| crystal | space group | case | theory | remark | result |
|---|---|---|---|---|---|
| InAg2MgBa | I-4m2, No. 119 | - | r²SCAN+SOC | - | near-Fermi-level density of states (DOS, window half-width ≈ 0.2 eV) 0.550 states/eV per atom |
| L12 Ni3Ge | Pm-3m, No. 221 | - | BEEF-vdW | - | near-Fermi-level density of states (DOS, window half-width ≈ 0.2 eV) 0.592 states/eV per atom; average Fermi velocity 1.427 10⁵ m/s |
| WTaSi4 | P4/mmm, No. 123 | - | LDA | - | near-Fermi-level density of states (DOS, window half-width ≈ 0.2 eV) 0.217 states/eV per atom |
| Al4RhRu3 | I4/mmm, No. 139 | (100) surface plane, 4.2 Å film | HSE06 | - | near-Fermi-level density of states (DOS, window half-width ≈ 0.2 eV) 0.520 states/eV per atom |
| Sc2YSb3 | - | (100)-cut slab, about 8 Å thick ({110} on the underlying cubic axes) | HSE06 | - | near-Fermi-level density of states (DOS, window half-width ≈ 0.2 eV) 0.124 states/eV per atom |
| Cu2V | P6/mmm, No. 191 | (10-10) surface plane, 10.7 Å film | optB86b-vdW | - | near-Fermi-level density of states (DOS, window half-width ≈ 0.2 eV) 0.992 states/eV per atom |
| CuTiGeSi | P4/nmm, No. 129 | (100) surface plane, 5.4 Å film | PBEsol | - | near-Fermi-level density of states (DOS, window half-width ≈ 0.2 eV) 0.703 states/eV per atom |
| InAgSr3 | - | (001)-cut slab, about 11 Å thick ({110} on the underlying tetragonal axes), with Ga for the outermost In | PBEsol | doubtful | near-Fermi-level density of states (DOS, window half-width ≈ 0.2 eV) 0.993 states/eV per atom |
| NiAgRb2F6 | Fm-3m, No. 225 | - | optB88-vdW | - | near-Fermi-level density of states (DOS, window half-width ≈ 0.2 eV) 0.165 states/eV per atom; spin polarization near the Fermi level 99.62 %; largest single-site spin moment (m_max) 1.030 μ_B |
| Zn4Ca5Ge | P4/mmm, No. 123 | (110) surface plane, 10.1 Å film | r²SCAN+SOC | - | near-Fermi-level density of states (DOS, window half-width ≈ 0.2 eV) 0.675 states/eV per atom |
| La2CaTe3 | P-3m1, No. 164 | (10-10) surface plane, 15.5 Å film | PBEsol | - | near-Fermi-level density of states (DOS, window half-width ≈ 0.2 eV) 0.631 states/eV per atom |
| Al4MgSr | P6/mmm, No. 191 | - | r2SCAN | - | near-Fermi-level density of states (DOS, window half-width ≈ 0.2 eV) 0.473 states/eV per atom |
| Cr2Al | P-3m1 | (10-10) surface, 3.5 Å film | HISS | - | near-Fermi-level density of states (DOS, window half-width ≈ 0.2 eV) 0.496 states/eV per atom |
| YAu3 | Pmmn | (001) surface, 10.2 Å film | MVS | - | near-Fermi-level density of states (DOS, window half-width ≈ 0.2 eV) 0.458 states/eV per atom |
| Sn6PtSr2 | P-3m1, No. 164 | (0001) surface plane, 6.0 Å film | PBEsol | doubtful | near-Fermi-level density of states (DOS, window half-width ≈ 0.2 eV) 0.649 states/eV per atom |
| AlCuCr | P4/nmm, No. 129 | (101) surface plane, 8.3 Å film | HSE06 | - | near-Fermi-level density of states (DOS, window half-width ≈ 0.2 eV) 0.428 states/eV per atom |